First-principles data

Cu₂BeSiTe₄ (space group I4̄2m), V_Te[0] center, tellurium chemical potential at its upper limit
functional: r2SCAN+rVV10
defect formation enthalpy ΔH_f: 2.50 eV

AgCuHgSnS4 (space group I-4), neutral S vacancy, S-rich
functional: r2SCAN
defect formation enthalpy ΔH_f: 1.54 eV

YBiSe₃ (space group R3m), V_Se[0] center, selenium chemical potential at its upper limit
functional: HSE06+D3
defect formation enthalpy ΔH_f: 2.39 eV

MgGa₂GeN₄ (space group I4̄2m), V_Ga[0] center, gallium chemical potential at its upper limit
functional: r2SCAN
defect formation enthalpy ΔH_f: 7.42 eV

Ca₂ScSbO₆ (space group P2₁/c), V_Sb[0] center, antimony chemical potential at its upper limit
functional: r2SCAN+rVV10
defect formation enthalpy ΔH_f: 12.34 eV

InB₃O₆ (space group Ibam), V_O[0] center, oxygen chemical potential at its upper limit
functional: r2SCAN
defect formation enthalpy ΔH_f: 5.22 eV

Sc₂RhSn₆ (space group Cmmm), V_Sn[0] center, tin chemical potential at its upper limit
functional: r2SCAN
defect formation enthalpy ΔH_f: 1.06 eV

Cu2In2SeS3 (space group C2), neutral Cu vacancy, Cu-rich
functional: r2SCAN
defect formation enthalpy ΔH_f: 0.54 eV